Task: estimate the DD-r2SCAN result for O in an interstitial position in AlN (net spin 0 μB at charge 0 and 1 μB at charge -1) (remark: one charge is never the lowest (negative U); the carrier changes its orbital on the way; one vibration describes it poorly; from an extrapolated curve; such barriers missed their lab check, and real ones can be far lower).
Answer: classical capture barrier from the configuration-coordinate curves (electron capture at charge 0) 0.36 eV, Marcus capture barrier (electron capture at charge 0) 0.15 eV and Marcus capture barrier (hole capture at charge -1) 0.02 eV

Q: What does r2SCAN+rVV10 give for the etch step (*Ge)(*Si)GeF2 + H(g) → (*Si)GeHF2 + *Ge• (H• breaking the Ge-Ge back bond; once the site has reacted with 1 F2) on Si0.5Ge0.5(100)-(2×1), with one F on each dimer atom (at a site with one Ge that starts bonded to F at 1.72, F at 1.78, Si at 2.40 and Ge at 2.43 Å, whose 2.43 Å bond breaks, 1.22 nm² cell) (remark: one random arrangement of the alloy)?
A: The change in the cell's outward dipole (with the products adsorbed, from the surface before the step) is 0.05 e Å.

Task: estimate the HSE06 result for a native O interstitial neighboring Zr substituting for Si in α-quartz SiO2 (net spin 1 μB at charge -1 and 0 μB at charge -2, in a metastable form at charge -2) (remark: one vibration describes it poorly; such values missed their lab check).
Answer: Huang Rhys factor (charge -1, from the geometry of charge -2) 44, effective phonon energy (charge -1, along the -1/-2 configuration coordinate) 44 meV, Huang Rhys factor (charge -2, from the geometry of charge -1) 40 and effective phonon energy (charge -2, along the -1/-2 configuration coordinate) 55 meV

Q: What does LAK on r2SCAN geometries give for an O atom (of a hydroxyl; neighbours Ga at 1.86 Å (which has 5 O), Ga at 1.93 Å (5 O); H at 0.994 Å; 0.99 Å from the defect) at interstitial H (charge -1; as a hydroxyl; nearest metals Ga at 2.4 Å, Ga at 2.4 Å, Ga at 2.7 Å, Zn at 2.8 Å and Ga at 3.1 Å) in amorphous Ga-Zn oxide (Ga:Zn = 2:1) (remark: such values missed their lab check; a learned potential made the glass; metals trap two of the electrons; includes a lasting rearrangement of the glass)?
A: The quadrupole coupling C_Q of ¹⁷O is 5.88 MHz and the field-gradient asymmetry η is 0.83.

Task: estimate the PBEsol ΔSCF on r2SCAN+rVV10 geometries result for a Cl atom (in Cl2MoO2; bonded to Mo; one of 2 alike) of reacted MoO2Cl2 (turned into Cl2FMoO2 (with F from the slab, on F and Sn)) on fluorinated rutile-type SnO2(110) with 4.7 F/nm² in on-top sites and 4.7 F/nm² in bridge sites (coverage 0.78 per nm²) (remark: not checked against measurements; other products may be lower).
Answer: core-level Cl 2p3/2 binding-energy shift (relative to Cl bonded to Mo in gaseous MoO2Cl2) -1.86 eV

Q: What does optB88-vdW//rev-vdW-DF2 give for the reaction Rh(Cp)* → Rh(cyclo[CCHCHCHCH])* + H* on Al/Rh-terminated RhAl(110) precovered with 4.9 AlCl per nm² (1.01 nm² cell) (remark: this method puts whole depositions too far uphill; an adsorbed state may be short-lived)?
A: The reaction energy (each species adsorbed separately) is 1.02 eV.

Task: estimate the HISS result for an O vacancy near the interface of SiO2 on 4H-SiC(1-100) (2.0 Å into the amorphous SiO2 from interface 1, at a site bonded to 2 Si) (remark: one site in one model; a metastable level in HSE06; the same calculation in HSE06 missed its lab check).
Answer: transition level above valence band of 4H-SiC (+2/+1) 0.17 eV

Q: What does r2SCAN give for an ordered substitutional alloy with Cu occupying 1/16 of the W sites in W (Im-3m) (neutral W15Cu cell of symmetry Pm-3m, in tension along [100], other stresses relaxed)?
A: The distance between the W-W neighbours that the load stretches most (at 0% tensile strain) is 3.154 Å, the distance between the W-W neighbours that the load stretches most (at 1% tensile strain) is 3.188 Å, the distance between the W-W neighbours that the load stretches most (at 2.5% tensile strain) is 3.241 Å, the distance between the W-W neighbours that the load stretches most (at 5% tensile strain) is 3.329 Å, the distance between the W-W neighbours that the load stretches most (at 7.5% tensile strain) is 3.417 Å and the distance between the W-W neighbours that the load stretches most (at 10% tensile strain) is 3.503 Å.

Q: What does r2SCAN+rVV10 give for the band of the Hf-Cl stretch of Cl bonded to Hf (the lower in wavenumber of 2 such; one mode per cell) at the reacting site after the step N-H* + HfCl4 → N-HfCl3* + HCl on aminated monoclinic HfO2(001) with 3.8 bridging NH2 and 3.8 bridging OH per nm² (1.1 nm² cell) (remark: not checked against measurements; the product may have lower forms; less sure, as it couples to atoms that were held)?
A: The infrared intensity (per cell, field normal to the surface) is 10 km/mol.

Q: What does HSE06 give for F substituting for O neighboring B substituting for Mg in MgO (charge +1, spin 1/2, about Cs symmetry, nucleus: O with 1 B at 1.51 Å and 5 Mg at 2.09 to 2.46 Å, 1.51 Å from the atom with the most spin)?
A: The net p spin on the atom (in its PAW sphere) is 0.017 electrons.

Task: estimate the r2SCAN+rVV10 result for the reaction 1/2 H2(g) → H(surface) on GaN(10-10) slab, initially bare, with H surface coverage of 4.1 atoms per square nanometre (0.99 nm² cell) (remark: not checked against measurements).
Answer: mean reaction energy (from zero up to this coverage) -1.01 eV and mean reaction energy (from 2.0 per nm² up to this coverage) -1.07 eV

Task: estimate the rev-vdW-DF2 result for the elementary step HCOOH* → CHOH* + O* on Ru(0001) precovered with 1.3 cyclopentadienyl groups per nm² (1.59 nm² cell) (remark: this method missed its lab check on clean surfaces' barriers; an adsorbed state may be short-lived).
Answer: reverse activation barrier from the separately adsorbed products 1.38 eV

Q: What does HSE06 at r2SCAN's lattice give for Zr substituting for In neighboring N substituting for O in bixbyite In2O3 (Ia-3) (charge 0, C1 symmetry)?
A: The bond length N-Zr (at the defect) is 2.069 Å.

Q: What does ωB97M-V/SMD//B3LYP-D4 give for the first intermediate in the aqueous cleavage of the Ge-O bond of GeF3-OSi(OH)3 (a cluster model of a silicate of Ge) by HF (3 further explicit waters, etchant at 1 mol/L, associative path; at this point: adduct)?
A: The Ge-O Wiberg bond order (bond to the leaving group) is 0.72, the intrinsic atomic orbital charge on the central Ge is 1.92 e and the intrinsic atomic orbital charge on the leaving O is -0.98 e.

Q: What does r2SCAN give for an O atom (bonded to 2 In and 2 Ga; 3.90 Å from the defect) at an O vacancy (charge 0; the missing O was bonded to 3 In; nearest metals In at 1.9 Å, In at 1.9 Å, In at 2.5 Å, In at 3.0 Å and Ga at 3.4 Å) in non-crystalline In–Ga–Zn oxide with [In]:[Ga]:[Zn] = 3:2:1 (remark: not checked against measurements; a learned potential made the glass; with the core hole its sign may differ)?
A: The initial-state O 1s binding-energy shift (relative to its element's mean in the defect-free film) is 0.28 eV and the initial-state O 1s binding-energy shift (relative to the same atom without the defect) is -0.01 eV.

Task: estimate the DD-r2SCAN result for C on La's site in hexagonal La2O3 (P-3m1) (net spin 1 μB at charge -4 and 0 μB at charge -5) (remark: the same atoms are lower as another defect; an unsure charge correction; the host also self-traps holes; such values missed their lab check).
Answer: emission width at 0 K (hole capture at charge -5) 0.43 eV

Q: What does rev-vdW-DF2 give for an ordered monolayer of the alcohol C4H10O (R-OH → RO* + ½ H2, R = butyl) on bare Rh(111) (5.36 molecules per nm², 1 per cell) (remark: this kind of calculation missed its lab check)?
A: The monolayer thickness (from the uncoated surface's top atom to the molecules', not counting H) is 6.0 Å.

Task: estimate the r2SCAN result for the interstitial-substitutional H-S pair (S on the Mo site) in Mo (Im-3m) (108-site supercell, 3.76 Å apart, sharing 1 host neighbour, H beside 4 Mo) (remark: not checked against measurements).
Answer: binding energy (positive if they attract) 0.073 eV

Q: What does PBEsol on r2SCAN geometries give for P_Ta in a-Ta50N32O18 (mean over sites) (remark: not checked against measurements; a learned potential made the glass; some hops differ from the host atom's; sites were chosen for an easy hop of the host's atom)?
A: The binding energy to a neighbouring Ta vacancy (positive if they attract) is -0.13 eV.

Q: What does ωB97M-V/SMD//B3LYP-D4 give for the aqueous oxidation of the Si-H bond of SiH(CH3)2-H (a cluster model of hydrogen-rich SiC or SiCO) by HO2⁻ (3 further explicit waters, etchant at 1 mol/L, one-step oxidation) (remark: this method missed its lab check)?
A: The Gibbs energy barrier at 25 °C (largest rise from the reactants or any minimum reached first) is 90.6 kJ/mol, the log10 of the Eyring rate per bond in s⁻¹ (25 °C, 1 mol/L of etchant) is -3.1 and the log10 of the second-order Eyring rate constant per bond in L mol⁻¹ s⁻¹ (25 °C, dilute limit) is -3.1.

Q: What does HSE06 give for a C dangling bond (backed by three C) with added H near the interface of SiO2 on diamond(111) (0.9 Å into the diamond from interface 2) (remark: one site in one model; a lower structure may be missing; not checked against measurements)?
A: The binding energy (positive if bound) relative to interstitial H 3.0 Å into the diamond (Fermi level at the VBM of diamond) is 5.69 eV, the binding energy (positive if bound) relative to interstitial H 3.0 Å into the diamond (Fermi level at mid-gap of diamond) is 7.19 eV and the binding energy (positive if bound) relative to interstitial H 3.0 Å into the diamond (Fermi level at the CBM of diamond) is 3.71 eV.

Q: What does DD-PBE0 on HSE06 geometries give for Cl substituting for O in bixbyite Y2O3 (charge 0, spin 1/2, about C1 symmetry)?
A: The net spin on all the Cl atoms is 0.01 electrons, the net spin on all the O atoms is 0.34 electrons and the net spin on all the Y atoms is 0.65 electrons.

Q: What does r2SCAN on HSE06 geometries give for F substituting for O neighboring Ca substituting for Zr in monoclinic ZrO2 (P21/c) (charge 0, spin 1/2, on the O site with 3 Zr at a mean 2.09 Å, about C1 symmetry, nucleus: Zr with 7 O at 2.05 to 2.27 Å, 3.24 Å from the atom with the most spin) (remark: this charge is never the stable one; the isotropic part lacks core polarization; in a test radical the isotropic part was over 25% off the all-electron value)?
A: The axial ⁹¹Zr hyperfine coupling b (A∥ = a + 2b) is 0.16 MHz.

Q: What does r2SCAN give for Ag at the coincidence interface of Rh(111) with Al-terminated α-Al2O3(0001) (substituting on the most compressed Rh site, one solute atom per 0.75 nm², matched at 3:1 surface cells, rotated by 30°, Al2O3 strained by -2.2% and -2.2%) (remark: not checked against measurements; an idealized interface, with no sites tried inside the Al2O3; the cell's two interfaces act on each other across the thin layer; the host has moments that may be an artifact)?
A: The segregation energy from a substitutional site in bulk Rh (negative if bound) is -0.35 eV.